DFT results

Within HISS, As on Si's site in α-quartz SiO2 (P3221) (net spin 0 μB at charge +1 and 1 μB at charge 0) (remark: one charge is never the lowest (negative U); such values missed their lab check) is found to have an emission width at 0 K (hole capture at charge 0) of 0.75 eV. Interstitial Ti in monoclinic HfO2 (P21/c) (net spin 0 μB at charge +4 and 1 μB at charge +3) was studied in HISS (remark: such values missed their lab check), where its emission width at 0 K (electron capture at charge +4) equals 0.52 eV. The Al_Si–V_Si pair in diamond cubic Si (Fd-3m, No. 227) (M_tot = 2 μ_B at q = -1, M_tot = 1 μ_B at q = -2) was studied in HSE06 hybrid DFT (remark: the spin is unsure; it has rearranged away from the named sites; such values missed their lab check), where its emission width at 0 K (hole capture at charge -2) equals 0.06 eV. The point defect Irᵢ in 4H-SiC (P6₃mc, No. 186) (spin-polarized, total moment 1 μB at charge state +2 and 0 μB at charge state +1, not the lowest-energy structure but a metastable one at charge state +2) was studied in HISS (remark: one charge is never the lowest (negative U); such values missed their lab check), where its emission width at 0 K (electron capture at charge +2) equals 0.38 eV. The point defect Hf_Si in beta-Si₃N₄ (M_tot = 0 μ_B at q = 0, M_tot = 1 μ_B at q = -1) was studied in DD-r²SCAN (remark: such values missed their lab check), where its emission width at 0 K (electron capture at charge 0) equals 0.49 eV and its emission width at 0 K (hole capture at charge -1) equals 0.60 eV. The point defect Cr_Al in corundum (Al₂O₃) (M_tot = 2 μ_B at q = +1, M_tot = 3 μ_B at q = 0) was studied in DD-r²SCAN (remark: such values missed their lab check), where its emission width at 0 K (electron capture at charge +1) equals 0.82 eV. Within r2SCAN meta-GGA, the point defect Irᵢ in wurtzite GaN (P6₃mc, No. 186) (M_tot = 0 μ_B at q = +1, M_tot = 1 μ_B at q = 0) (remark: a lower electronic state was found; such values missed their lab check) is found to have an emission width at 0 K (hole capture at charge 0) of 0.29 eV. Within HISS, interstitial Ga in InGaZnO4 (P2/m) (with its cations ordered, net spin 1 μB at charge +2 and 0 μB at charge +1, in a metastable form at charge +2) (remark: one charge is never the lowest (negative U); the same atoms are lower as another defect; such values missed their lab check) is found to have an emission width at 0 K (hole capture at charge +1) of 0.57 eV.